When the aqueous [Ru(NO3)(OH)(H2O)4]⁺ ion (octahedral, doublet, ligand bound by 1 O; ligand, in any protonation state: nitrate) is calculated with B3LYP-D4/C-PCM with 12 explicit outer waters, the average Ru–O(ligand) bond length is 2.092 Å, the Ru–O(H) bond length (avg.) is 1.960 Å, the Ru–water bond distance (avg.) is 2.082 Å, the number of solute–outer water hydrogen bonds with the solute as donor is 8 and the no. of H-bonds accepted from outer H₂O is 4.